{"compound": "oxidative attack of H₂SO₅ on the Si–Si bond of SiH(SiH₃)(OH)–SiH₃ (a cluster representing silicon) in water", "system": "1 mol dm⁻³ preassociated etchant, 3 further water molecules treated explicitly, oxidation in more than one elementary step", "method": "r2SCAN-D4/SMD//B3LYP-D4", "remark": "this method missed its lab check; the change with temperature is unreliable", "log10 of the reaction rate per bond in 1/s from the Eyring equation at 80 °C with the preassociated etchant complex at 1 M": 2.8, "log10 of the reaction rate per bond in 1/s from the Eyring equation at 130 °C with the preassociated etchant complex at 1 M": 2.9}
{"compound": "post-reaction complex of the gas-phase protolysis Ni(CH₂CHCH₂)₂ + HBr → Ni(CH₂CHCH₂)Br + CH₃CHCH₂", "system": "spin multiplicity 1", "method": "ωB97X-D3(BJ)", "molar entropy at 298 K and 1 bar referenced to the isolated reactants [J/(mol K)]": -121.3, "overall charge on the first reactant's atoms by Hirshfeld (stockholder) partitioning [e]": 0.27}